First-principles data

According to HSE06 ΔSCF on r²SCAN+rVV10 geometries, an Al atom (bonded to O and 2 C, and to O of the surface) of intact adsorbed AlMe2(OiPr) on non-crystalline HfO2 carrying 6.7 OH per nm² of surface (at a coverage of 0.84/nm²) (remark: not checked against measurements; one small patch, and a learned potential made the glass) has a ΔBE(Al 2p3/2) vs. Al bonded to O and 2 C in AlMe2(OiPr) gas of -2.05 eV.
According to r²SCAN+rVV10, the etch step (*O)2SiCl2 + HCl(g) + H2O(g) → (*O)SiCl3 + *OH + H2O(g) (HCl breaking the Si-O back bond, with H2O as the proton's relay; once the site has reacted with 1 HCl) on noncrystalline SiO2 surface with 4.1 OH per 100 Å² (1.45 nm² slab cell, reaction at the Si with starting bonds of 1.60 and 1.61 Å to O and 2.02 and 2.04 Å to Cl, of which the 1.61 Å one is cleaved) (remark: one patch of a glass that a learned potential made; one site of one small amorphous model; the surface is metastable, as it has a lower form) has a newly formed Si–Cl bond distance in the product state of 2.03 Å and a newly formed O–H bond distance in the product state of 0.97 Å.
At the r²SCAN on r²SCAN+rVV10 geometries level, intact adsorbed Si(nPr)Cl3 on Ru(0001) with a quarter monolayer of atomic oxygen adsorbed at hcp hollows in a (2×2) arrangement (at a coverage of 0.99/nm²) (remark: at best metastable, as a reacted form is lower) shows a work function after adsorption of 4.56 eV.
According to HSE06, defect complex of an oxygen vacancy and an added chlorine atom near the a-Al2O3/a-InGaZnO4 heterointerface (z = 1.5 Å into amorphous InGaZnO4, with z = 0 at interface 1) (remark: one site in one model; a nearby site is lower; a lower state of another sort isn't counted; a lower structure may be missing; not checked against measurements) has a DFT reaction energy of passivation against Cl2 molecules, EF at mid-gap in amorphous InGaZnO4 (negative values exothermic) of -0.88 eV and an energy change on passivation from HCl, evolving 1/2 H2, with the Fermi level at midgap of amorphous InGaZnO4 (exothermic < 0) of 0.10 eV.
According to HSE06 on r²SCAN geometries, an O atom (bonded to 4 Zn; 3.64 Å from the defect) at an O vacancy holding two H (charge +2; as one H on metal and a hydroxyl; the missing O was bonded to 1 Ga and 2 Zn; nearest metals Ga at 1.8 Å, Zn at 1.9 Å, Zn at 2.9 Å, Ga at 3.3 Å and Zn at 3.4 Å) in amorphous indium gallium zinc oxide with an atomic ratio of In:Ga:Zn = 1:1:4 (remark: such values missed their lab check; a learned potential made the glass) has a ¹⁷O quadrupolar coupling constant C_Q of 2.47 MHz.
According to RPBE//rev-vdW-DF2, the reaction CH3CH2CH2CH* → CH3CH2CH2C* + H* on Al/Ir-terminated IrAl(110) has a barrier height from the adsorbed reactant to the transition state of 0.59 eV.
According to PBE0-D3(BJ)//ωB97X-D3(BJ), the gas-phase ion-pair formation e⁻ + PH2(NMe2) → PH2⁻ + NMe2⁺ + e⁻ (remark: not checked against measurements; a ground state's spin is unsure; the ion is taken intact, though it has a lower isomer) has a thermochemical threshold at 0 K of 10.21 eV.
At the CCSD(T)//ωB97X-D3(BJ) level, the gas-phase dissociation GeOBr → GeO + Br (remark: not checked against measurements) shows a bond dissociation energy (BDE) at 0 K of 0.73 eV.
According to HSE06-D3(BJ)//r²SCAN+rVV10, the reaction Si-H* + SiH4 → Si-SiH3* + H2 (ligand exchange on a hydrogen-ended surface) on H:Si(100)-2×1 with both atoms of every dimer singly terminated (cell area 1.18 nm²) (remark: its k-points omit Γ, so the gap may be too wide) has a theoretical thin-slab band gap with surface states for the starting surface of 2.12 eV, a vacuum-referenced highest occupied level of the unreacted slab of -5.50 eV, a pre-reaction slab LUMO (vs. vacuum) of -3.38 eV, a theoretical E_gap (thin slab, incl. surface states, TS) of 2.13 eV, a theoretical band gap of the thin slab after the reaction step (surface states included, any gas-phase product removed) of 2.13 eV and an E_HOMO (slab, vs. vacuum, after reaction, any gas product removed) of -5.52 eV.
According to r2SCAN, an O atom (bonded to 1 In and 2 Ga; 2.93 Å from the defect) at an O vacancy holding one H (charge -1; as H on metal; the missing O was bonded to 2 In and 1 Zn; nearest metals In at 2.1 Å, In at 2.1 Å, Zn at 2.2 Å, Zn at 2.7 Å and Zn at 3.6 Å) in InGaZnO4 (amorphous, low density, 4.75 g/cm³) (remark: not checked against measurements; a learned potential made the glass; metals trap two of the electrons, and in HSE06 such forms are almost never as stable as charge +1; without the cell's charged background, about 0.2 eV higher per unit of positive charge; with the core hole its sign may differ) has an initial-state ΔBE(O 1s) vs. the O mean in the defect-free film of 0.42 eV and an O 1s binding energy shift without final-state effects, relative to the same atom in the absence of the defect of -0.12 eV.
According to RPBE//rev-vdW-DF2, Al(CH2CHCH2)Cl2* → AlCl2* + CH2CHCH2* on Al/Ni-terminated NiAl(110) has a barrier height from the adsorbed reactant to the transition state of 0.44 eV and a saddle-point energy with respect to the gaseous reactant of -0.18 eV.
At the HSE06 level, amorphous In-Ge-O (In:Ge = 5:1) (remark: a learned potential made the glass; not checked against measurements; this method's gaps are too narrow, to judge by measurements on In-Ga-Zn oxides; larger cells give narrower gaps) shows a theoretical band gap with tail states of 2.22 eV.